DFT results

Calculations on ZnPb4S2Se3 (I-4m2) with r2SCAN yield a volume of 33.6 Å³/atom.
With PBEsol, we obtain for monoclinic Mg3 O8 Si2 Sn1 (C2/m, no. 12) (biaxially strained by -2% in the (100) plane) a volume of 11.9 Å³/atom.
With r2SCAN, we obtain for orthorhombic Cs-K-Hg-Pb compound CsKHgPb (Ama2, no. 40) a Hill-averaged shear modulus G_H of 5.05 GPa, a VRH-averaged elastic modulus E of 13.32 GPa, a ν_H of 0.320, a longitudinal sound velocity v_l (polycrystalline) of 1.857 km/s and a polycrystalline shear wave velocity of 0.956 km/s.
With PET-OMat-S (machine-learned potential), we obtain for tetragonal Mg6 O2 Ru1 S6 (I4/mmm, no. 139) an elastic stiffness c44 of 41.01 GPa, a ν_H of 0.219, a longitudinal sound velocity v_l (polycrystalline) of 6.565 km/s, a polycrystalline shear wave velocity of 3.937 km/s and a θ_D^el of 503.8 K.
With HSE06+D3(BJ), we obtain for trigonal hafnium vanadium titanium sulfide HfVTi3S10 (P3m1, no. 156) a highest spin moment of any atom of 1.260 μB.
Calculations on tetragonal Co-Ga-Al compound Co3GaAl2 (P4/mmm, no. 123) with PBEsol yield a N(E) within ~0.4 eV of E_F of 0.549 states/eV per atom.
Calculations on tetragonal CHN (I4mm, no. 107) with optB86b-vdW yield a calculated VBM–CBM gap of 6.45 eV.
With PBEsol, we obtain for orthorhombic S1 Te4 Zn5 (Imm2, no. 44) a volume of 26.0 Å³/atom.